Simulation summary

At the MACE-MPA-0+D3(BJ) (machine-learned potential) level, CuZnInSe₃ in Cm, No. 8 (remark: without LO-TO splitting) shows a highest zone-center phonon frequency of 226 cm-1.

According to r2SCAN+D3(BJ), C2H9N4O4P in Cc (remark: doubtful) has a mean electron effective mass of 3.37 m_e.